DFT results

X2-Sc2SiO5 (C2/c)
functional: r2SCAN
crystallographic density Dx: 3.51 g/cm^3
formation energy ΔEcp relative to the most competing phases: 15 meV/atom
atomisation energy per atom: 6.92 eV per atom
experiment: density 3.49 g/cm³

Pt3In2 (Pmma)
functional: r2SCAN
E_form: -0.54 eV per atom